First-principles data

| compound | space group | functional | ΔE$_f$ [eV/atom] | experiment |
|---|---|---|---|---|
| ReK$_2$Br$_6$ | #12 | r2SCAN+rVV10 | -1.18 | ReK2Br6 (Fm-3m): formation enthalpy = -1036 kJ/mol (single crystal, 298 K) |